Calculated properties

CaTi₂Ir₂ (space group I4/mmm, #139) by DFT (PBEsol) -> electronic DOS in a window of about ±0.2 eV centered on the Fermi energy 0.817 states/eV per atom
Zr2Ir3Cd2 (space group R-3m), +1.2% uniaxial strain along [1-100] by HSEsol -> electronic DOS in a window of about ±0.2 eV centered on the Fermi energy 0.391 states/eV per atom, strain energy E_s 1.526 meV/atom, uniaxial stress σ (positive in tension) 2.111 GPa
Yb₂ScInO (space group P4/mmm, #123) by HSEsol -> electronic DOS in a window of about ±0.2 eV centered on the Fermi energy 0.203 states/eV per atom
SrMgAgSn₂ (space group I4̄m2, #119), uniaxial strain ε = +3% along [001] by PBEsol+D3(BJ) -> electronic DOS in a window of about ±0.2 eV centered on the Fermi energy 0.217 states/eV per atom, strain energy E_s 5.669 meV/atom, uniaxial stress σ (positive in tension) 2.494 GPa
MgNiP (space group P6̄m2, #187) by r2SCAN meta-GGA -> electronic DOS in a window of about ±0.2 eV centered on the Fermi energy 0.381 states/eV per atom, mean magnitude of the group velocity on the Fermi surface 7.271 10⁵ m/s
MgScAu₂ (space group Fm3̄m, #225) by DFT-LDA -> electronic DOS in a window of about ±0.2 eV centered on the Fermi energy 0.496 states/eV per atom, mean magnitude of the group velocity on the Fermi surface 7.463 10⁵ m/s
In₄NAs₃ (space group R3m, #160), -2.4% isotropic strain within the (0001) plane by DFT (PBEsol) -> electronic DOS in a window of about ±0.2 eV centered on the Fermi energy 0.118 states/eV per atom, strain energy E_s 10.36 meV/atom, average of the two in-plane principal stresses (tension taken as positive) -2.876 GPa
AgAl₅ (space group P4/mmm, #123) by optB88-vdW -> electronic DOS in a window of about ±0.2 eV centered on the Fermi energy 0.380 states/eV per atom
Cu3Au-type TiIr₃ by MS2 -> electronic DOS in a window of about ±0.2 eV centered on the Fermi energy 0.659 states/eV per atom, mean magnitude of the group velocity on the Fermi surface 4.796 10⁵ m/s
PtCu (space group P4/nmm, #129) by HSE06 hybrid DFT (remark: doubtful: the k-mesh, or the interpolation on it, may be too coarse) -> electronic DOS in a window of about ±0.2 eV centered on the Fermi energy 0.331 states/eV per atom, mean magnitude of the group velocity on the Fermi surface 9.767 10⁵ m/s
PdAuIn (space group Imma, #74), keeping the NiAuIn lattice by HSE06 hybrid DFT -> electronic DOS in a window of about ±0.2 eV centered on the Fermi energy 0.259 states/eV per atom
HfTi₂Mo (space group Immm, #71) by r2SCAN meta-GGA -> electronic DOS in a window of about ±0.2 eV centered on the Fermi energy 1.048 states/eV per atom, mean magnitude of the group velocity on the Fermi surface 3.059 10⁵ m/s
Zr₂Ti₂GeSi (space group P4mm, #99), +1% isotropic strain within the (001) plane by LAK -> electronic DOS in a window of about ±0.2 eV centered on the Fermi energy 0.819 states/eV per atom, strain energy E_s 2.951 meV/atom, average of the two in-plane principal stresses (tension taken as positive) 2.636 GPa
Ca2Pt3Rh (space group R-3m) by DFT (PBEsol) -> electronic DOS in a window of about ±0.2 eV centered on the Fermi energy 0.403 states/eV per atom, modulus of rigidity (Hill average) 72.32 GPa, isotropic Young's modulus in the Voigt–Reuss–Hill (VRH) scheme 187.2 GPa, elastic stiffness c11 260.0 GPa, elastic stiffness c12 103.2 GPa, elastic stiffness c13 94.00 GPa
YZnGa (space group P6₃mc, #186) by HSE06 hybrid DFT -> electronic DOS in a window of about ±0.2 eV centered on the Fermi energy 0.110 states/eV per atom, modulus of rigidity (Hill average) 64.59 GPa, isotropic Young's modulus in the Voigt–Reuss–Hill (VRH) scheme 151.4 GPa, elastic stiffness c11 165.8 GPa, elastic stiffness c12 43.94 GPa, elastic stiffness c13 38.52 GPa
NbAu (space group P2₁/m, #11) by AM05 -> electronic DOS in a window of about ±0.2 eV centered on the Fermi energy 0.843 states/eV per atom, mean magnitude of the group velocity on the Fermi surface 4.847 10⁵ m/s